Simulation summary

Zr2AsPS2 (space group Imm2) was studied in DFT (r2SCAN), where its shear modulus equals 73.8 GPa, its Young's modulus equals 182 GPa, its Poisson ratio equals 0.23, its density equals 5.21 g/cm³, its hydrostatic bulk modulus equals 112 GPa and its universal anisotropy index equals 0.36.